Relaxed structures from a DFT study of interstitial H near the interface of amorphous HfO2 on monolayer MoS2

They can include metastable forms and reference structures, such as a clean host or a free molecule. Learned potentials proposed many of the starting structures, and made any amorphous part.

A periodic cell (H9Hf46Mo16O96S32, charge -1), relaxed in HSE06+D3(BJ):
199
Lattice="12.6898 0 0 0 10.9897 0 0 0 19.6023" pbc="T T T"
S 1.164 1.161 1.542
S 4.333 1.171 1.545
S 7.514 1.173 1.549
S 2.743 3.896 1.525
S 5.917 3.913 1.53
S 12.269 3.899 1.514
S 1.168 6.656 1.497
S 4.327 6.675 1.538
S 7.514 6.677 1.535
S 10.685 6.67 1.517
S 2.76 9.424 1.531
S 12.282 9.431 1.526
S 10.691 1.186 1.587
S 9.118 3.915 1.552
S 5.923 9.418 1.563
S 9.097 9.439 1.582
Mo 2.748 5.738 3.046
Mo 12.28 5.739 3.037
Mo 12.282 0.25 3.095
Mo 2.75 0.256 3.086
Mo 5.92 0.258 3.089
Mo 9.091 0.271 3.107
Mo 1.162 3.005 3.069
Mo 4.336 3.003 3.086
Mo 7.508 3.012 3.073
Mo 10.694 3.023 3.12
Mo 5.924 5.751 3.059
Mo 9.098 5.759 3.064
Mo 1.173 8.49 3.056
Mo 4.334 8.499 3.081
Mo 7.501 8.494 3.087
Mo 10.707 8.496 3.063
S 1.167 1.172 4.619
S 4.332 1.172 4.624
S 7.492 1.191 4.627
S 10.686 1.181 4.638
S 2.752 3.928 4.607
S 5.924 3.931 4.604
S 9.084 3.945 4.621
S 12.293 3.952 4.612
S 1.173 6.653 4.583
S 4.331 6.652 4.593
S 7.507 6.661 4.602
S 10.697 6.66 4.586
S 2.744 9.401 4.612
S 5.917 9.41 4.63
S 9.106 9.388 4.597
S 12.294 9.391 4.594
H 9.034 10.131 6.67
H 11.293 7.492 6.951
H 9.016 3.44 7.124
O 2.492 2.092 7.219
O 12.071 2.612 7.34
O 11.939 10.715 7.253
O 9.186 10.802 7.34
O 12.159 7.577 7.355
Hf 10.745 1.224 7.515
H 6.314 5.49 7.463
O 1.619 4.827 7.622
O 6.74 6.354 7.57
O 3.651 6.686 7.66
O 5.349 3.952 7.817
O 4.325 9.875 7.813
O 8.955 2.861 7.898
O 1.925 9.858 7.961
Hf 3.116 0.591 8.318
O 5.195 1.16 8.256
Hf 1.051 2.92 8.331
Hf 3.616 4.796 8.306
O 11.036 5.065 8.333
Hf 12.682 9.351 8.41
O 7.585 9.042 8.482
Hf 0.121 5.889 8.566
Hf 3.267 8.308 8.621
Hf 6.621 2.655 8.66
Hf 5.999 10.282 8.841
O 1.304 7.596 9.047
O 7.522 0.728 9.238
O 1.084 1.195 9.312
Hf 7.236 7.114 9.265
O 10.483 0.767 9.418
O 9.137 6.492 9.434
O 10.737 8.905 9.409
Hf 9.125 10.113 9.401
O 2.981 3.278 9.599
O 7.522 4.445 9.566
Hf 9.647 4.463 9.606
O 5.327 8.165 9.555
O 0.572 4.322 9.879
O 3.75 5.596 10.187
O 3.206 0.247 10.321
O 0.48 9.787 10.358
O 5.991 2.596 10.523
O 12.239 6.611 10.45
O 11.138 3.253 10.589
O 3.083 8.363 10.731
O 5.83 10.623 10.776
Hf 10.256 7.413 10.94
O 8.483 8.598 10.852
O 8.587 2.695 11.009
O 6.515 6.279 11.071
Hf 1.216 0.611 11.205
Hf 0.907 8.021 11.176
Hf 10.341 1.618 11.305
Hf 4.649 7.064 11.275
O 8.904 10.988 11.305
Hf 7.136 1.123 11.429
O 10.304 5.406 11.368
Hf 3.004 4.05 11.482
Hf 6.892 4.216 11.562
Hf 12.244 4.732 11.639
Hf 4.084 10.275 11.867
O 1.549 5.456 11.972
O 1.846 2.374 12.13
O 11.683 8.33 12.117
O 12.082 0.829 12.175
O 4.944 4.262 12.303
O 5.234 8.662 12.5
O 2.124 10.325 12.488
Hf 8.317 9.37 12.767
O 4.625 0.727 13.014
O 6.927 2.501 13.038
O 8.254 4.749 13.025
O 9.337 7.47 12.986
O 1.576 7.957 13.015
O 3.8 6.581 13.077
O 7.186 10.947 13.182
O 9.865 1.769 13.281
O 12.379 3.662 13.38
O 10.012 9.906 13.51
O 12.257 6.233 13.649
O 2.849 4.113 13.714
Hf 1.832 6.14 13.99
Hf 11.241 0.44 14.127
O 6.097 6.025 14.147
Hf 11.12 8.02 14.055
Hf 1.385 2.703 14.202
Hf 8.615 3.103 14.277
Hf 5.03 7.771 14.335
Hf 5.961 0.987 14.444
Hf 4.713 4.552 14.436
Hf 8.124 6.369 14.392
O 7.234 8.392 14.381
Hf 1.665 9.537 14.376
O 12.318 9.675 14.512
O 1.777 0.63 14.676
O 3.619 9.185 14.824
O 4.824 2.58 15.137
O 10.071 6.257 15.127
Hf 11.664 4.864 15.188
O 12.494 1.823 15.332
O 1.4 7.634 15.347
O 10.262 3.359 15.435
O 1.014 4.654 15.353
O 3.575 6.029 15.405
O 7.579 1.889 15.527
O 7.883 4.619 15.5
O 5.76 10.411 15.66
O 10.224 0.619 15.781
O 10.017 8.781 15.854
O 2.286 2.67 16.19
O 12.054 6.625 16.421
O 5.31 7.9 16.353
O 7.909 7.019 16.461
O 5.353 4.613 16.553
Hf 7.124 8.984 16.557
O 1.706 9.756 16.621
Hf 1.329 0.796 16.718
Hf 3.962 9.618 16.836
Hf 11.282 2.156 17.022
Hf 4.266 2.548 17.097
Hf 10.242 7.192 17.107
O 8.129 10.612 17.123
O 11.875 4.148 17.165
Hf 0.893 7.829 17.221
O 3.389 0.61 17.318
Hf 7.261 5.155 17.314
Hf 10.306 10.262 17.317
O 12.111 0.157 17.354
Hf 3.868 6.106 17.411
Hf 7.793 1.632 17.492
Hf 1.244 4.068 17.504
O 1.758 6.07 17.715
O 3.155 8.044 17.81
O 5.85 1.654 17.906
O 11.659 8.526 17.935
O 0.526 2.214 18.008
O 3.358 4.121 18.036
O 7.872 3.514 18.121
O 5.721 9.561 18.122
O 9.791 1.343 18.169
O 9.227 5.731 18.212
O 9.019 8.602 18.222
O 5.737 6.171 18.498
H 5.902 10.447 18.46
H 9.607 4.944 18.607
H 5.914 6.931 19.055
H 8.922 8.552 19.175
H 0.993 4.391 19.443

A periodic cell (H17Hf92Mo32O192S64, charge +1), relaxed in HSE06+D3(BJ):
397
Lattice="12.6898 10.9897 0 -12.6898 10.9897 0 0 0 19.6023" pbc="T T T"
S -5.115 6.822 1.543
S -1.926 6.808 1.536
S 1.244 6.81 1.55
S -0.334 9.579 1.53
S -1.928 17.808 1.548
S 1.219 1.309 1.645
S -3.506 4.057 1.573
S -0.337 4.052 1.585
S 2.805 4.053 1.595
S 4.388 6.827 1.576
S 7.573 6.827 1.551
S -9.864 9.581 1.577
S -6.71 9.576 1.579
S -3.526 9.59 1.57
S 2.833 9.579 1.554
S 5.987 9.575 1.582
S 9.163 9.595 1.604
S -8.303 12.311 1.583
S -5.121 12.315 1.552
S -1.927 12.326 1.579
S 1.238 12.313 1.566
S 4.398 12.314 1.569
S 7.575 12.312 1.567
S 10.762 12.317 1.616
S -6.712 15.055 1.558
S -3.513 15.057 1.559
S -0.338 15.057 1.561
S 2.815 15.053 1.58
S 5.987 15.054 1.556
S 1.242 17.813 1.559
S 4.389 17.822 1.577
S -0.341 20.572 1.569
Mo -1.93 3.169 3.134
Mo -6.696 5.904 3.086
Mo -3.527 5.909 3.077
Mo -0.343 5.904 3.09
Mo 2.82 5.9 3.106
Mo 5.991 5.904 3.089
Mo -5.12 8.647 3.086
Mo -1.918 8.647 3.06
Mo 1.242 8.648 3.074
Mo 7.565 8.645 3.101
Mo -8.284 8.654 3.115
Mo 4.403 8.655 3.107
Mo -9.868 11.392 3.143
Mo -6.701 11.402 3.109
Mo -3.533 11.412 3.095
Mo -0.343 11.389 3.098
Mo 2.815 11.4 3.109
Mo 5.985 11.402 3.111
Mo 9.15 11.412 3.127
Mo -8.284 14.142 3.117
Mo -5.113 14.149 3.083
Mo 1.234 14.139 3.115
Mo 4.407 14.144 3.105
Mo 7.575 14.15 3.093
Mo -1.928 14.16 3.107
Mo -3.529 16.897 3.08
Mo -0.343 16.893 3.091
Mo 2.821 16.89 3.105
Mo -1.922 19.633 3.092
Mo 1.241 19.636 3.102
Mo -0.358 0.39 3.154
Mo 1.232 3.154 3.155
S -3.538 4.097 4.638
S -5.109 6.822 4.617
S -1.944 6.826 4.602
S 1.241 6.827 4.629
S 4.414 6.818 4.635
S 7.578 6.814 4.624
S -3.514 9.544 4.583
S -0.337 9.543 4.599
S 9.164 9.537 4.611
S -6.687 9.565 4.649
S 2.811 9.559 4.636
S -5.117 12.328 4.635
S -1.947 12.316 4.632
S 1.222 12.299 4.641
S 4.4 12.316 4.648
S -6.685 15.069 4.629
S -3.531 15.075 4.627
S -0.345 15.08 4.639
S 2.831 15.061 4.648
S 5.996 15.072 4.627
S -1.946 17.797 4.614
S 1.242 17.801 4.639
S 4.418 17.801 4.636
S -0.34 20.515 4.639
S 1.225 1.306 4.682
S -0.35 4.107 4.663
S 2.84 4.082 4.666
S -9.868 9.547 4.66
S 5.988 9.565 4.652
S -8.273 12.315 4.663
S 7.555 12.332 4.651
S 10.728 12.321 4.67
H -3.666 10.132 6.666
H 9.023 10.127 6.685
H -1.424 7.442 6.947
H -1.433 18.443 6.97
H -3.675 3.406 7.13
H -3.679 14.409 7.128
O -0.8 10.685 7.244
O 2.473 13.034 7.203
O -10.205 13.055 7.221
O -0.638 2.586 7.337
O -0.554 7.533 7.344
O 11.891 10.686 7.266
O -3.541 10.803 7.341
O -0.634 13.578 7.319
H 6.284 5.444 7.44
O 9.147 10.798 7.36
O -0.557 18.53 7.355
O 6.718 6.305 7.543
Hf -1.971 12.202 7.527
Hf 10.715 12.199 7.549
H 6.293 16.432 7.454
O 1.585 4.784 7.617
O -5.975 6.308 7.56
O 3.619 6.631 7.648
O 1.593 15.776 7.603
O 3.628 17.637 7.642
O -8.392 9.831 7.815
O 4.293 9.822 7.806
O -7.37 14.897 7.804
O 5.321 14.893 7.797
O 1.89 9.805 7.94
O -3.743 13.825 7.897
O 8.953 13.814 7.901
O -10.793 9.809 7.952
O 5.161 12.095 8.249
Hf 1.03 2.877 8.331
Hf 3.585 4.742 8.292
O -1.687 5.035 8.325
Hf -9.602 11.536 8.311
Hf 3.082 11.529 8.303
O -7.525 12.109 8.252
Hf 1.034 13.867 8.314
Hf 3.59 15.746 8.28
O -1.679 16.019 8.322
Hf -0.046 9.312 8.381
Hf -0.037 20.302 8.399
O -5.137 9.013 8.47
O 7.558 8.997 8.481
Hf 0.094 5.847 8.56
Hf -9.447 8.259 8.621
Hf 3.232 8.254 8.607
Hf 0.098 16.836 8.552
Hf -6.101 13.608 8.655
Hf 6.575 13.595 8.651
Hf 5.967 10.229 8.832
Hf -6.72 10.252 8.835
O 1.273 7.551 9.048
O 1.284 18.536 9.048
Hf -5.492 7.092 9.248
Hf 7.205 7.061 9.243
O -5.196 11.686 9.239
O 1.056 1.134 9.29
O 7.483 11.676 9.254
O 1.047 12.133 9.285
O -3.597 6.441 9.425
O -1.99 8.854 9.388
Hf -3.59 10.079 9.389
Hf 9.096 10.072 9.405
O -2.228 11.719 9.425
O 10.452 11.719 9.447
O -3.581 17.441 9.421
O -1.986 19.852 9.407
O 5.293 8.105 9.543
O 2.949 3.227 9.596
Hf -3.075 4.425 9.586
O -7.396 8.114 9.562
O 2.959 14.218 9.571
O -5.198 15.394 9.557
Hf -3.072 15.416 9.588
O 7.494 15.359 9.558
O 0.533 4.27 9.873
O 0.556 15.264 9.868
O 3.712 5.543 10.182
O 3.712 16.543 10.17
O 0.427 9.74 10.334
O -9.518 11.183 10.317
O 3.155 11.181 10.31
O -0.48 17.551 10.439
O 0.443 20.719 10.351
O -0.472 6.561 10.454
O -6.729 13.548 10.52
O 5.945 13.54 10.521
O -1.596 3.204 10.586
O -1.582 14.201 10.567
O 3.051 8.314 10.724
O 3.06 19.294 10.742
O -4.237 8.552 10.836
O -6.897 10.595 10.771
O 5.775 10.568 10.767
Hf -2.468 7.364 10.912
O 8.454 8.552 10.853
Hf -2.464 18.357 10.925
O -4.136 13.65 11.016
O -6.201 6.228 11.054
O 6.488 6.231 11.06
O 8.539 13.632 11.056
Hf 0.879 7.988 11.16
Hf -11.504 11.527 11.176
Hf 1.165 11.536 11.172
Hf 0.883 18.952 11.164
Hf -8.072 6.996 11.278
Hf 4.623 7.008 11.254
O -3.813 10.943 11.299
O 8.864 10.942 11.317
Hf -2.384 12.575 11.3
Hf 10.289 12.572 11.321
O -2.418 5.361 11.357
Hf -5.579 12.073 11.419
Hf 7.084 12.055 11.417
Hf 2.966 14.987 11.448
O -2.416 16.351 11.361
Hf 2.983 3.994 11.473
Hf 6.853 15.161 11.542
Hf -0.484 4.676 11.622
Hf -5.825 15.164 11.556
Hf -0.478 15.673 11.613
Hf 4.024 10.207 11.845
Hf -8.635 10.216 11.856
O 1.51 5.384 11.98
O 1.524 16.404 11.958
O 1.813 2.306 12.104
O -1.041 8.282 12.102
O 1.806 13.301 12.088
O -1.032 19.259 12.116
O -0.638 0.78 12.175
O -0.644 11.783 12.177
O -7.774 15.201 12.305
O 4.905 15.237 12.285
O -7.449 8.614 12.475
O 5.187 8.606 12.495
O -10.604 10.249 12.471
O 2.055 10.242 12.466
Hf -4.42 9.315 12.744
Hf 8.278 9.316 12.758
O -4.481 4.695 13.027
O -3.393 7.414 12.977
O 1.53 7.883 13.021
O 4.551 11.639 13.022
O -5.803 13.433 13.047
O -4.47 15.691 13.033
O -3.394 18.407 12.989
O 1.547 18.875 13.012
O 3.762 6.517 13.067
O -8.128 11.636 13.053
O 6.864 13.433 13.053
O 3.798 17.534 13.133
O -5.545 10.889 13.165
O 7.134 10.886 13.171
O -2.873 12.711 13.281
O 9.849 12.715 13.322
O -0.34 3.612 13.387
O -0.355 14.598 13.358
O 9.983 9.842 13.5
O -2.734 9.857 13.512
O 2.811 4.031 13.708
O -0.484 6.167 13.691
O 2.806 15.027 13.675
O -0.458 17.173 13.672
Hf 1.808 6.082 13.965
Hf -1.631 8.004 14.02
Hf 1.81 17.068 13.973
Hf -1.61 18.951 14.043
Hf 1.341 2.609 14.136
O 6.064 5.971 14.137
Hf 11.24 11.335 14.082
Hf -1.499 11.392 14.114
Hf 1.343 13.603 14.128
O -6.619 5.97 14.192
Hf 8.535 14.022 14.246
Hf 4.982 7.703 14.312
Hf -7.624 7.754 14.315
Hf -4.121 14.039 14.28
Hf 4.683 4.49 14.437
Hf -4.584 6.305 14.403
O -5.464 8.323 14.384
O 7.185 8.336 14.383
Hf 1.597 9.468 14.37
Hf -6.755 11.905 14.438
Hf 5.901 11.906 14.422
Hf 4.666 15.485 14.43
Hf -4.6 17.306 14.393
Hf 1.643 20.444 14.357
O -0.426 9.643 14.484
O -0.392 20.594 14.52
O -10.961 11.538 14.644
O 1.734 11.537 14.652
O -9.096 9.102 14.815
O 3.538 9.069 14.833
O -2.607 6.239 15.149
O 4.81 13.515 15.126
O -2.638 17.216 15.136
Hf -1.04 4.836 15.198
O -7.858 13.519 15.169
Hf -1.087 15.796 15.175
O -0.234 1.736 15.339
O -0.218 12.756 15.328
O 0.967 15.563 15.316
O -2.468 3.363 15.443
O 0.997 4.601 15.358
O 3.503 5.951 15.403
O 1.215 7.531 15.365
O -2.458 14.282 15.438
O 1.382 18.54 15.359
O -4.817 4.548 15.501
O -5.133 12.809 15.537
O 7.556 12.775 15.535
O -4.794 15.575 15.512
O 3.467 16.832 15.467
O -6.928 10.305 15.637
O 5.686 10.335 15.65
O -2.478 11.544 15.798
O 10.216 11.467 15.766
O -2.655 8.713 15.869
O 10.035 8.732 15.878
O 2.257 2.588 16.096
O 2.282 13.593 16.094
O -7.406 7.814 16.346
O 5.233 7.797 16.351
O -4.792 6.949 16.483
O 7.901 7.008 16.498
Hf 7.035 8.921 16.521
O -7.303 15.637 16.514
O -0.646 17.507 16.494
Hf -5.587 8.916 16.568
O -11.023 9.704 16.616
O 1.649 9.682 16.612
O 5.325 15.511 16.583
O -0.673 6.278 16.711
Hf -11.373 11.704 16.681
Hf 1.296 11.721 16.696
Hf -8.742 9.506 16.815
Hf 3.886 9.544 16.825
Hf -1.666 2.081 16.886
Hf -1.433 13.089 17.024
Hf -2.463 7.114 17.135
Hf -8.432 13.396 17.104
Hf 4.234 13.457 17.08
Hf -2.441 18.14 17.115
O -4.568 10.527 17.153
O 8.113 10.459 17.156
O -9.27 11.492 17.196
O -0.823 15.068 17.15
Hf 0.897 18.723 17.235
O -0.628 3.734 17.312
Hf 1.366 4.033 17.321
Hf -5.449 5.06 17.318
Hf 0.88 7.715 17.261
Hf -2.383 10.197 17.324
O 3.339 11.532 17.285
Hf 1.251 14.986 17.284
Hf -5.422 16.101 17.329
Hf 3.929 6.065 17.395
Hf 10.332 10.187 17.361
O -0.591 11.136 17.402
Hf 3.842 16.978 17.439
O 12.121 11.377 17.534
Hf 7.693 12.484 17.503
Hf -4.902 12.557 17.501
O 1.778 5.929 17.829
O 3.069 7.96 17.789
O 3.095 18.915 17.774
O -0.99 8.47 17.872
O 5.771 12.547 17.936
O -6.849 12.559 17.927
O 1.693 16.911 17.855
O -0.935 19.567 17.863
O 3.408 4.059 17.959
O 0.581 13.211 17.996
O 3.283 14.99 18.033
O 5.639 9.448 18.113
O -7.002 9.471 18.118
O -4.843 14.441 18.122
O 7.856 14.38 18.072
O -3.489 5.639 18.22
O 9.694 12.218 18.153
O -2.915 12.286 18.176
O -3.447 16.665 18.207
O 1.386 2.139 18.325
O -3.615 8.532 18.271
O 9.216 8.557 18.357
O -6.981 6.07 18.513
O 5.748 6.122 18.529
H 5.819 10.299 18.527
H -6.824 10.351 18.473
H -3.062 15.877 18.597
H -3.127 4.889 18.696
H 0.943 1.896 19.142
H -6.806 6.813 19.095
H 5.927 6.879 19.091
H -3.729 8.478 19.221
H 9.251 8.43 19.306

A periodic cell (H17Hf92Mo32O192S64, charge -1), relaxed in HSE06+D3(BJ):
397
Lattice="12.6898 10.9897 0 -12.6898 10.9897 0 0 0 19.6023" pbc="T T T"
H -0.737 1.89 0.447
S 10.996 12.361 1.31
S -3.49 4.001 1.537
S -0.258 4.04 1.538
S -5.076 6.77 1.532
S -1.876 6.763 1.52
S 1.303 6.776 1.548
S 7.616 6.785 1.548
S -9.809 9.537 1.547
S -0.284 9.528 1.536
S -5.072 12.263 1.543
S -3.467 15.006 1.549
S -0.298 15.004 1.548
S -1.894 17.758 1.527
S 1.282 17.762 1.537
S -0.301 20.508 1.518
S 1.328 1.283 1.557
S 2.88 4.024 1.576
S 4.44 6.793 1.588
S -6.66 9.523 1.572
S -3.477 9.534 1.566
S 2.883 9.534 1.567
S 6.033 9.533 1.607
S 9.198 9.591 1.617
S 7.639 12.24 1.592
S -8.237 12.27 1.566
S -1.882 12.27 1.575
S 1.28 12.261 1.569
S 4.439 12.267 1.577
S -6.658 15.013 1.552
S 2.852 15.004 1.576
S 6.016 15.001 1.552
S 4.424 17.775 1.569
Mo -0.297 0.375 3.041
Mo -1.857 3.094 3.031
Mo 1.299 3.11 3.104
Mo -6.662 5.856 3.075
Mo -3.476 5.851 3.051
Mo -0.29 5.864 3.074
Mo 2.872 5.855 3.106
Mo 6.042 5.854 3.091
Mo -8.243 8.609 3.101
Mo -5.075 8.592 3.08
Mo -1.873 8.593 3.058
Mo 1.291 8.602 3.083
Mo 4.449 8.611 3.125
Mo 7.612 8.588 3.116
Mo -0.303 11.34 3.101
Mo -9.814 11.351 3.109
Mo -6.651 11.352 3.099
Mo -3.488 11.359 3.091
Mo 2.853 11.355 3.118
Mo 6.014 11.362 3.134
Mo -8.229 14.098 3.107
Mo -5.064 14.098 3.075
Mo -1.886 14.109 3.098
Mo 1.27 14.093 3.111
Mo 4.438 14.101 3.108
Mo 7.6 14.093 3.086
Mo -3.484 16.846 3.07
Mo -0.306 16.845 3.07
Mo 2.854 16.846 3.093
Mo -1.882 19.586 3.062
Mo 1.285 19.598 3.063
Mo 9.129 11.342 3.247
S 1.257 1.261 4.618
S -3.469 4.019 4.586
S -0.312 4.031 4.603
S 2.882 4.026 4.65
S -5.058 6.756 4.599
S -1.902 6.759 4.588
S 1.284 6.772 4.629
S 4.464 6.764 4.641
S 7.628 6.753 4.628
S 9.219 9.443 4.638
S -9.838 9.509 4.631
S -6.646 9.512 4.639
S -3.471 9.489 4.581
S -0.297 9.492 4.602
S 2.853 9.515 4.648
S -8.231 12.265 4.647
S -5.072 12.277 4.627
S -1.908 12.269 4.629
S 1.256 12.257 4.643
S 10.793 12.275 4.602
S -6.634 15.015 4.625
S -3.484 15.026 4.618
S -0.308 15.04 4.626
S 2.861 15.026 4.645
S 6.035 15.031 4.622
S -1.897 17.758 4.592
S 1.272 17.773 4.613
S 4.452 17.758 4.623
S -0.299 20.507 4.574
S 6.035 9.517 4.667
S 4.425 12.278 4.66
S 7.549 12.316 4.696
H -3.66 10.112 6.666
H 9.027 10.123 6.66
H -1.392 7.446 6.906
H -1.386 18.442 6.891
H -3.695 3.414 7.116
H -3.691 14.396 7.125
O -10.211 13.036 7.217
O 2.468 13.045 7.221
O -0.542 7.536 7.346
O -0.797 10.68 7.258
O 11.909 10.686 7.258
O -3.544 10.782 7.345
O 9.156 10.787 7.343
O -0.648 13.572 7.339
O -0.543 18.525 7.346
O -0.64 2.598 7.36
H 6.281 16.444 7.436
H 6.289 5.445 7.456
Hf -1.979 12.19 7.526
Hf 10.726 12.196 7.501
O 1.594 4.784 7.614
O -5.986 6.317 7.557
O 6.702 6.313 7.573
O 1.581 15.771 7.614
O 3.62 17.626 7.649
O 3.623 6.647 7.652
O -8.393 9.818 7.819
O 4.292 9.828 7.822
O -7.369 14.894 7.805
O 5.314 14.897 7.804
O -3.756 13.817 7.898
O 8.934 13.833 7.895
O -10.794 9.797 7.956
O 1.892 9.808 7.959
Hf 1.04 2.876 8.329
Hf 3.59 4.756 8.286
O -1.686 5.038 8.331
Hf -9.606 11.523 8.307
Hf 3.082 11.535 8.311
O -7.528 12.098 8.256
O 5.158 12.107 8.253
Hf 1.022 13.865 8.329
Hf 3.58 15.737 8.285
O -1.689 16.014 8.331
Hf -0.043 9.308 8.394
Hf -0.04 20.295 8.392
O -5.141 8.999 8.486
O 7.55 9.008 8.48
Hf 0.095 5.845 8.555
Hf -9.452 8.249 8.626
Hf 3.237 8.258 8.628
Hf 6.583 13.606 8.646
Hf 0.088 16.834 8.556
Hf -6.11 13.599 8.657
Hf -6.723 10.238 8.842
Hf 5.968 10.248 8.834
O 1.278 7.546 9.055
O 1.277 18.529 9.056
O -5.201 11.678 9.245
O 7.488 11.684 9.236
O 1.061 1.137 9.294
Hf -5.498 7.067 9.257
Hf 7.197 7.085 9.261
O 1.045 12.13 9.298
O -3.596 6.448 9.429
O -1.989 8.859 9.4
Hf -3.595 10.072 9.398
Hf 9.101 10.081 9.384
O -2.24 11.72 9.428
O 10.451 11.729 9.411
O -3.596 17.433 9.43
O -1.987 19.849 9.399
O 2.96 3.234 9.584
Hf -3.081 4.423 9.588
O -7.404 8.104 9.569
O 5.288 8.112 9.57
O 2.951 14.218 9.586
O -5.205 15.377 9.566
Hf -3.081 15.41 9.596
O 7.48 15.394 9.559
O 0.551 4.278 9.875
O 0.545 15.265 9.878
O 3.714 5.556 10.177
O 3.707 16.542 10.175
O 0.433 9.733 10.348
O -9.521 11.176 10.314
O 3.16 11.185 10.316
O 0.438 20.719 10.347
O -0.487 6.566 10.443
O -0.492 17.553 10.442
O -6.739 13.541 10.526
O 5.954 13.545 10.515
O -1.587 3.215 10.574
O -1.59 14.198 10.581
O 3.051 8.308 10.747
O 3.049 19.293 10.746
O 8.449 8.555 10.844
O -6.9 10.582 10.776
O 5.784 10.592 10.768
Hf -2.472 7.366 10.927
O -4.239 8.555 10.851
Hf -2.474 18.357 10.926
O -4.139 13.641 11.028
O 8.552 13.646 11.011
O -6.208 6.233 11.076
O 6.487 6.235 11.074
Hf 0.871 7.971 11.168
Hf -11.515 11.527 11.18
Hf 1.17 11.53 11.184
Hf 0.871 18.955 11.168
Hf -8.08 6.997 11.287
Hf 4.616 7.001 11.286
O -3.816 10.942 11.308
O 8.875 10.944 11.296
Hf -2.387 12.568 11.313
Hf 10.306 12.572 11.295
O -2.426 5.361 11.363
Hf -5.587 12.066 11.426
Hf 7.106 12.069 11.413
O -2.428 16.349 11.366
Hf 2.969 4.003 11.459
Hf 2.96 14.993 11.459
Hf -0.485 4.69 11.618
Hf -5.835 15.16 11.557
Hf 6.85 15.161 11.55
Hf -0.489 15.677 11.623
Hf -8.648 10.215 11.857
Hf 4.04 10.217 11.852
O 1.521 5.417 11.962
O 1.513 16.41 11.963
O 1.812 2.309 12.093
O -1.047 8.28 12.115
O 1.802 13.302 12.096
O -1.046 19.266 12.114
O -0.64 0.786 12.171
O -0.641 11.774 12.187
O 4.905 4.252 12.296
O 4.898 15.234 12.293
O -7.475 8.615 12.486
O 5.221 8.622 12.483
O -10.612 10.257 12.48
O 2.075 10.255 12.477
Hf -4.41 9.318 12.76
Hf 8.276 9.318 12.752
O -4.49 4.698 13.029
O -3.398 7.418 12.986
O 1.528 7.896 13.018
O -8.125 11.64 13.038
O 4.555 11.636 13.042
O -5.813 13.436 13.043
O 6.876 13.432 13.034
O -4.488 15.691 13.039
O -3.4 18.408 12.985
O 1.528 18.885 13.019
O 3.779 6.558 13.132
O 3.773 17.539 13.13
O -5.544 10.892 13.176
O 7.142 10.892 13.164
O -2.865 12.705 13.295
O 9.822 12.704 13.278
O -0.356 3.605 13.352
O -0.363 14.596 13.361
O -2.717 9.853 13.515
O 9.969 9.852 13.507
O -0.477 6.178 13.644
O 2.807 4.042 13.681
O 2.796 15.033 13.683
O -0.478 17.169 13.66
Hf 1.805 6.089 13.974
Hf -1.617 7.968 14.047
Hf 1.796 17.079 13.978
Hf -1.619 18.96 14.045
Hf 1.343 2.616 14.129
Hf -1.488 11.369 14.124
Hf 11.2 11.369 14.107
Hf 1.334 13.607 14.134
O -6.648 5.978 14.19
O 6.045 5.985 14.197
Hf -7.654 7.761 14.329
Hf 5.041 7.769 14.327
Hf -4.13 14.034 14.281
Hf 8.557 14.029 14.269
Hf 4.662 4.499 14.445
Hf -4.613 6.31 14.392
O -5.491 8.336 14.383
O 7.203 8.34 14.385
Hf 1.62 9.466 14.372
Hf -6.768 11.908 14.441
Hf 5.921 11.907 14.434
Hf 4.654 15.487 14.44
Hf -4.609 17.305 14.402
Hf 1.619 20.457 14.373
O -0.415 9.611 14.522
O -0.414 20.607 14.509
O -10.962 11.543 14.659
O 1.715 11.541 14.657
O -9.118 9.112 14.831
O 3.573 9.117 14.83
O -2.665 6.205 15.125
O -7.879 13.518 15.134
O 4.81 13.517 15.127
O -2.662 17.203 15.135
Hf -1.095 4.811 15.155
Hf -1.099 15.8 15.177
O -0.221 1.774 15.317
O 0.961 4.581 15.307
O -0.227 12.766 15.334
O 0.957 15.568 15.317
O -2.473 3.3 15.425
O 1.367 7.553 15.361
O -2.478 14.291 15.448
O 1.352 18.545 15.363
O -4.847 4.558 15.503
O 3.457 5.857 15.466
O -5.143 12.809 15.535
O 7.548 12.804 15.53
O -4.845 15.556 15.514
O 3.456 16.856 15.463
O 5.727 10.325 15.649
O -6.966 10.327 15.652
O -2.48 11.546 15.797
O 10.213 11.545 15.781
O -2.709 8.729 15.865
O 9.996 8.731 15.865
O 2.28 2.609 16.095
O 2.278 13.595 16.095
O -0.678 6.549 16.425
O -7.429 7.834 16.357
O 5.256 7.834 16.357
O -4.818 6.966 16.469
O 7.875 6.98 16.485
O -0.676 17.519 16.46
Hf -5.609 8.927 16.579
Hf 7.076 8.934 16.581
O -11.026 9.694 16.628
O 1.661 9.69 16.629
O -7.38 15.53 16.586
O 5.305 15.529 16.579
Hf -11.387 11.728 16.698
Hf 1.3 11.724 16.701
Hf -8.781 9.529 16.837
Hf 3.905 9.527 16.839
Hf -1.445 2.111 16.991
Hf -1.44 13.09 17.024
O -0.831 4.094 17.13
Hf -2.488 7.136 17.107
O -4.591 10.548 17.143
O 8.105 10.544 17.147
Hf -8.439 13.463 17.09
Hf 4.25 13.46 17.085
Hf -2.478 18.138 17.122
Hf 0.847 7.741 17.234
O -0.829 15.071 17.15
Hf 0.854 18.729 17.241
Hf 1.245 4.003 17.275
Hf -5.466 5.094 17.32
Hf -2.406 10.205 17.332
Hf 10.293 10.211 17.326
O -9.334 11.541 17.286
O 3.355 11.536 17.281
Hf 1.246 14.985 17.285
Hf -5.46 16.09 17.331
Hf 3.823 6.006 17.44
O -0.598 11.132 17.396
O 12.094 11.147 17.392
Hf 3.822 16.992 17.44
Hf -4.924 12.564 17.503
Hf 7.762 12.563 17.5
O 1.655 5.937 17.834
O 3.076 7.931 17.788
O 1.664 16.921 17.839
O 3.078 18.921 17.786
O -1.047 8.479 17.919
O -6.872 12.576 17.907
O 5.814 12.574 17.899
O -1.025 19.484 17.912
O 0.568 2.233 17.99
O 3.268 4.016 18.028
O 0.574 13.21 17.997
O 3.271 15 18.028
O -7.03 9.493 18.126
O 5.658 9.487 18.129
O 9.768 12.305 18.146
O -4.857 14.446 18.131
O 7.83 14.444 18.122
O -3.503 5.677 18.212
O -3.682 8.544 18.243
O -2.927 12.284 18.172
O -3.492 16.663 18.209
O 9.05 8.56 18.272
O -7.003 6.088 18.506
O 5.686 6.093 18.511
H -6.853 10.371 18.485
H 5.834 10.355 18.512
H -3.121 15.894 18.645
H -3.143 4.912 18.666
H -6.84 6.803 19.125
H 5.847 6.815 19.122
H -3.778 8.458 19.194
H 8.979 8.538 19.23
